First-principles data

OFR2 run on Al5CoNi4 (space group P4/mmm, tetragonal) finished: E_f = -0.65 eV atom⁻¹